With revPBE, we obtain for Ru3Co4Ni (space group Amm2) a net spin moment of 0.74 μB per atom.